Computed values

When Co$_{7}$W [Fm$\bar{3}$m, no. 225] is calculated with r²SCAN, the computed band gap is 0.00 eV. We ran r²SCAN on InOY$_{2}$Zr [P4/mmm, no. 123] and found that its ratio of absorption cross-section to particle volume for a small sphere suspended in water at wavelengths of 400 to 700 nm is 18 μm²/μm³ and its ratio of absorption cross-section to particle volume for a small sphere suspended in water at wavelengths of 700 to 1350 nm is 5.2 μm²/μm³.